Computed values

Formula	Symmetry	System	Method	Remark	Result	lab value
MoNbSe6W	Cm	biaxially strained by -3% in the (010) plane	HSE06+D3(BJ)	-	density of states within about 0.2 eV of the Fermi level 0.324 states/eV per atom	-
Co2Cu3Ni3	Pm	-	TASK	-	density of states within about 0.2 eV of the Fermi level 0.732 states/eV per atom; spin polarisation near the Fermi level -64.06 %; largest spin moment on one atom 2.015 μB	-
AgAl2Cu3Ir2	R3m	with the lattice vectors of Ni2AgCu3Al2	LDA	-	density of states within about 0.2 eV of the Fermi level 0.417 states/eV per atom	-
ruthenium diselenide	P-3m1	-	optB88-vdW	-	density of states within about 0.2 eV of the Fermi level 1.401 states/eV per atom; mean Fermi velocity 2.481 10⁵ m/s; shear modulus (Hill average) 19.95 GPa; Young's modulus (Hill average) 53.63 GPa; energy relative to the pyrite structure 244.3 meV/atom; Poisson's ratio (Hill average) 0.344	-
AsMnW	P4/nmm	-	HSE06	not the ground state	density of states within about 0.2 eV of the Fermi level 0.284 states/eV per atom; spin polarisation near the Fermi level -81.56 %; largest spin moment on one atom 3.910 μB	-
Au2CuPd5	I4/mmm	+1.5% uniaxial deformation along [100]	PBEsol	-	density of states within about 0.2 eV of the Fermi level 1.082 states/eV per atom; energy relative to the unstrained cell 1.508 meV/atom; uniaxial stress, positive in tension 2.117 GPa	-
Co3NbNi2	P4/mmm	-	MS2	-	density of states within about 0.2 eV of the Fermi level 0.872 states/eV per atom; spin polarisation near the Fermi level -42.59 %; largest spin moment on one atom 1.777 μB	-
BaZnCd6	P4/mmm	-	LDA	-	density of states within about 0.2 eV of the Fermi level 0.478 states/eV per atom	-
InU	P4/mmm	-	optB88-vdW	-	density of states within about 0.2 eV of the Fermi level 1.752 states/eV per atom; mean Fermi velocity 2.502 10⁵ m/s; spin polarisation near the Fermi level 33.24 %	-
CdLi2Sn	Fm-3m	-	LDA	-	density of states within about 0.2 eV of the Fermi level 0.307 states/eV per atom; mean Fermi velocity 9.906 10⁵ m/s; shear modulus (Hill average) 26.29 GPa; Young's modulus (Hill average) 67.01 GPa; elastic constant C11 61.66 GPa; elastic constant C12 43.46 GPa	-
MoRu3Si2	P4/mmm	-	r2SCAN+rVV10	-	density of states within about 0.2 eV of the Fermi level 0.367 states/eV per atom	-
Pd2SSe	P-4m2	-	PBEsol	-	density of states within about 0.2 eV of the Fermi level 0.299 states/eV per atom; mean Fermi velocity 2.083 10⁵ m/s; shear modulus (Hill average) 15.82 GPa; Young's modulus (Hill average) 45.17 GPa; elastic constant C11 132.9 GPa; elastic constant C12 55.57 GPa	-
Ca2Co4Si3Ta	P-4m2	-	MS-B86bl	-	density of states within about 0.2 eV of the Fermi level 0.679 states/eV per atom	-
Tl2InBi3	P4/mmm	-	r2SCAN	-	density of states within about 0.2 eV of the Fermi level 0.448 states/eV per atom	-
AsTeU	P4/nmm	-	LDA	-	density of states within about 0.2 eV of the Fermi level 2.792 states/eV per atom; spin polarisation near the Fermi level 85.88 %; largest spin moment on one atom 1.999 μB	AsTeU (UGeTe type, I4/mmm): ordered moment = 1.6 μB (for U)
ZrAl3-type InPd3	-	biaxially strained by +0.5% in the (001) plane	r2SCAN	doubtful: the average over energy may be far from the value at the Fermi level itself, and can even change the other way	density of states within about 0.2 eV of the Fermi level 0.345 states/eV per atom	-
Hg8Ge	I4/mmm	-	PBEsol	-	density of states within about 0.2 eV of the Fermi level 0.397 states/eV per atom	-
MgPd2Pt5	I4/mmm	-	LDA+SOC	-	density of states within about 0.2 eV of the Fermi level 1.011 states/eV per atom	-
AgCu2Rh	Pmm2	-	HSE06	-	density of states within about 0.2 eV of the Fermi level 0.405 states/eV per atom	-
dinickel boride	I4/mcm	+1% uniaxial deformation along [001]	r2SCAN	-	density of states within about 0.2 eV of the Fermi level 0.574 states/eV per atom; energy relative to the unstrained cell 0.787 meV/atom; uniaxial stress, positive in tension 2.912 GPa	-
FeI4	I-42m	-	LDA	-	density of states within about 0.2 eV of the Fermi level 0.822 states/eV per atom; spin polarisation near the Fermi level 48.84 %; largest spin moment on one atom 2.971 μB	-
NbAu6Ag	C2/m	-	optPBE-vdW	-	density of states within about 0.2 eV of the Fermi level 0.490 states/eV per atom	-
Re2V	Fd-3m	-	HSE06	-	density of states within about 0.2 eV of the Fermi level 0.432 states/eV per atom; spin polarisation near the Fermi level -17.79 %; largest spin moment on one atom 1.974 μB	-
AuCdSb	P63mc	with the lattice vectors of MgAuSb	HSE06	-	density of states within about 0.2 eV of the Fermi level 0.253 states/eV per atom	-
AgMg4Pd2Rh	R-3m	+3% biaxial strain in (11-20), no Poisson relaxation	r2SCAN	-	density of states within about 0.2 eV of the Fermi level 0.411 states/eV per atom; energy relative to the unstrained cell 18.44 meV/atom; mean in-plane stress, positive in tension 5.815 GPa	-
Ce2O2Cl5	Cmmm	-2.25% biaxial strain in the (010) plane	HSE03	-	density of states within about 0.2 eV of the Fermi level 0.429 states/eV per atom	-
Hf3Ni3Ge2Si	P-62m	+3.6% biaxial strain in the (10-10) plane	LDA	-	density of states within about 0.2 eV of the Fermi level 0.507 states/eV per atom	-
Ga4Zr3	Immm	-	OFR2	-	density of states within about 0.2 eV of the Fermi level 0.445 states/eV per atom	-
MoReS6Ti	Cm	[100] axis strained by +3.6%, remaining dimensions unchanged	rev-vdW-DF2	-	density of states within about 0.2 eV of the Fermi level 0.207 states/eV per atom; energy relative to the unstrained cell 3.810 meV/atom; uniaxial stress, positive in tension 1.993 GPa	-
Pd3Si4Y2Zn	P-4m2	biaxially strained by -2% in the (001) plane	HSE06	-	density of states within about 0.2 eV of the Fermi level 0.247 states/eV per atom; mean in-plane stress, positive in tension -1.065 GPa	-
MnP-type nickel monosilicide	Pnma	applied [001]–[100] shear of +1.8%	PBEsol	-	density of states within about 0.2 eV of the Fermi level 0.263 states/eV per atom; energy relative to the unstrained cell 1.727 meV/atom; shear stress 2.593 GPa	-
Cu2Ir2Ru3	R-3m	-	optB86b-vdW	-	density of states within about 0.2 eV of the Fermi level 0.874 states/eV per atom	-